First-principles data

compound  symmetry  case  functional  remark  highest stable charge [e]  lowest stable charge [e]
rhombohedral LAO  R-3c  Si-Sr pair (Si_{Al}–Sr_{La})  DFT-HSE06  shallow levels aren't counted  1  0